Within HSE06, monoclinic GaBi3SeTe5 (space group #6) is found to have a calculated band-gap energy of 0.50 eV.

Within HLE16, hexagonal NaAlAsH (space group #186) (3 GPa) is found to have a mean electronic dielectric constant ε∞ of 5.320, an orientationally averaged refractive index in the long-wavelength limit of 2.307 and a birefringence (ne − no) of -0.497.

Within r2SCAN+D3(BJ)-ATM, glaserite-type K3LuV2O8 (remark: without LO-TO splitting) is found to have a highest phonon wavenumber at q = 0 (without LO–TO splitting) of 971 cm^-1.

Within r2SCAN+SOC, cubic TiNiCuIn (space group #216) is found to have a DOS near EF (about ±0.2 eV) of 0.482 states/eV per atom.